Computed values

[r2SCAN+rVV10] CaPbCdF6 (P3m1): incompressibility = 94 GPa